With HISS, we obtain for the carbon interstitial (C_i) in the vicinity of the Al₂O₃–4H-SiC(0001) interface (1.0 Å into the amorphous Al2O3 from interface 1, the Si face, (0001), of 4H-SiC against Al2O3, bonded to 1 O + 1 Si at charge +2, bonded to 1 Al + 1 H + 1 O + 1 Si at charge -2) (remark: one site in one model; includes a wider rearrangement of the stack; the defect moves or rebonds away from this site; the same calculation in HSE06 missed its lab check) an Et − Ev (0/-1), 4H-SiC of 2.47 eV. With DFT-r2SCAN, we obtain for vanadium (V, which isn't a vacancy) on Al's site in α-AlF3 in R-3c a Bader charge of the V atom in charge state +2 of 2.66 e, a Bader charge of the V atom in charge state +1 of 2.47 e, a Bader charge of the V atom in charge state 0 of 2.16 e and a Bader charge of the V atom in charge state -1 of 1.63 e. Calculations on an intermediate of the gas-phase protolysis Pt(acac)2 + (CH3)3CNH2 → Pt((CH3)3CNH)(acac) + Hacac (singlet, whose only reacting bonds are the old H-N and the new Pt-N, off the path; Hacac: acetylacetone (enol), acac: acetylacetonate) with ωB97X-D3(BJ) yield an interatomic distance R(Pt-O) for the bond cleaved during the reaction of 3.43 Å, a Mayer bond order (MBO) of the Pt–O bond cleaved during the reaction of 0.07, an interatomic distance R(H-N) for the bond cleaved during the reaction of 1.03 Å, a Mayer bond order (MBO) of the H–N bond cleaved during the reaction of 0.91, a r_Pt–N (bond formed during the reaction) of 2.06 Å and a Mayer bond order for the platinum–nitrogen bond established in the course of the reaction of 0.67. Calculations on the band of the O-H stretch of weakly hydrogen-bonded OH bonded to Si (3 modes per cell) at the reacting site after the step O-SiMe3* + SiCl4 → O-SiCl3* + SiMe3Cl (earlier: SiMe3(NMe2) binds at O-H and loses NMe2 as HNMe2) on α-cristobalite SiO₂(101) surface with 4.9 single silanol groups per nm² (1.6 nm² cell) with r²SCAN+rVV10 (remark: such values missed their lab check in r2SCAN+rVV10; the product may have lower forms) yield a lowest harmonic frequency in the band of 3749 1/cm, a maximum harmonic wavenumber among the band's modes of 3772 1/cm, a harmonic IR band position for out-of-plane polarization of 3750 1/cm and a harmonic vibrational frequency (E ∥ surface) of 3761 1/cm. Calculations on dissolved Au in MoN in Pnma (rich limits set by the pure elements or spontaneous vacancies, ignoring other compounds) with PBEsol on r²SCAN geometries (remark: not checked against measurements; the perfect host can distort, which makes this less sure; this route is in doubt) yield an equilibrium interstitial diffusion activation energy Q in the Mo-rich limit, measured from its lowest-energy site of 7.64 eV and an equilibrium interstitial diffusion activation energy Q in the N-rich limit, measured from its lowest-energy site of 8.71 eV. Calculations on oxygen-vacancy–nitrogen complex near the interface of an amorphous HfO₂ film on amorphous InGa₃Zn₂O₈ (1.0 Å into the amorphous HfO2 from interface 1) with DFT-HSE06 (remark: one site in one model; shallow levels aren't counted; the defect moves or rebonds away from this site; includes a wider rearrangement of the stack; a more oxidized form may be more stable) yield a q(EF = E_VBM), a-InGa₃Zn₂O₈ of 5 e. Calculations on a surface Ga atom (bonded to 3 N, and to O of the adsorbate; level with the adsorbate-free surface's top heavy atom) beside intact adsorbed CoCp(CO)2 on clean GaN(101̄0) (coverage 1.01 per nm²) with r²SCAN ΔSCF on r²SCAN+rVV10 geometries (remark: its lab check passed, but had no case like this) yield a Ga 2p3/2 CLS relative to the substrate component of 0.50 eV, a Ga 2p3/2 CLS in the initial-state approximation, relative to the substrate peak of 0.34 eV and a final-state (screening) contribution to the Ga 2p3/2 binding energy shift from the substrate line of 0.16 eV. Calculations on sulfur trapped by the oxygen vacancy in tetragonal RuO₂ in P4₂/mnm (S next to 3 Ru and 1 O, including the vacancy's formation, S taken from S2 gas, removed O referred to the pure element) with PBEsol on rescaled r²SCAN geometries (remark: not checked against measurements; run without spin, though r2SCAN would give the crystal moments) yield a solution energy without ZPE correction of 2.07 eV and a solution energy including r2SCAN zero-point energy of 2.13 eV. Calculations on a Ga atom (bonded to 4 O at 1.82 to 1.89 Å) (the higher in coupling of 2 such) in a-GaZnO (Ga:Zn = 1:5) (defect-free, quenched sample 7) with LAK on r²SCAN geometries (remark: such values missed their lab check; a learned potential made the glass) yield a C_Q(⁷¹Ga) of 13.0 MHz. Calculations on the gas-phase reaction MoCl₅ + HBr → MoBrCl₄ + HCl with PBE0-D3(BJ)//ωB97X-D3(BJ) (remark: the same calculation in ωB97M-V missed its lab check on transition metals' reaction enthalpies) yield a H(products) − H(reactants) at 298 K of -8.7 kJ/mol. With HSE06 on r²SCAN geometries, we obtain for the recoil ejection of GeH from the surface of H-terminated Si₀.₅Ge₀.₅(100)-(2×1) (one H per dimer atom) (kick 50° from the outward normal at a random open azimuth to the group GeH as a whole, which has 2 Ge-Ge and 1 Ge-Si bonds to the surface and whose Ge lies 1.45 Å below the highest atom, 1.22 nm² cell at 0 K) (remark: not checked against measurements) a rigid separation energy of neutral GeH from the surface (no atoms relaxed) of 6.12 eV. With BEEF-vdW on rev-vdW-DF2 geometries, we obtain for an ordered monolayer of the carboxylic acid C12H24O2 (R-COOH → RCOO* + ½ H2, R = undecyl) on bare Al(111) (4.84 molecules per nm², 1 per cell) (remark: this kind of calculation missed its lab check; such changes were mostly too negative; a thicker slab binds a little more weakly) a WF shift vs. uncoated substrate of -1.60 eV.